First-principles data

Compound & Space group & System & Functional & Remark & Result \\
\hline
LuLaRb$_{2}$Te$_{4}$ & P2/m & - & MS1 & doubtful & conduction-band effective mass 0.51 m0 \\
Ca$_{2}$BaNP & P4/mmm & - & TPSS & - & mean atomic volume 25 Å³ per atom \\
SnZnCuAgTe$_{4}$ & Ama2 & - & HSE06 & - & density of states within about 0.4 eV of the Fermi energy 0.125 states/eV per atom \\
ZrHf$_{3}$C$_{2}$Te$_{2}$ & P3m1 & - & r2SCAN & - & mean atomic volume 18 Å³ per atom \\
Cu$_{4}$AgPt$_{2}$ & R3m & - & BEEF-vdW & - & calculated E$_{gap}$ 0.0 eV \\
AlCu$_{2}$Pt & P4/mmm & - & EAM (force field) & doubtful: it relaxed to a cell whose proportions differ from the given one's by over 8%; without LO-TO splitting & top zone-centre optical mode 302 cm-1 \\
Al$_{3}$Ga$_{2}$PAs$_{4}$ & Imm2 & - & PET-OMat-S (machine-learned potential) & - & mean atomic volume 23 Å³ per atom \\
C$_{4}$MnNS$_{5}$ & C2/c & at 2 GPa & r2SCAN+rVV10 & - & calculated E$_{gap}$ 1.3 eV \\